Simulation summary

Compound & Symmetry & Method & Remark & Mixing energy relative to CuI and AuI in the F-43m structure [meV per atom] \\
\hline
Au3 Cu1 I4 & P-43m & PBEsol+SOC & doubtful: it includes the strain energy of another functional's geometry & 5.033 \\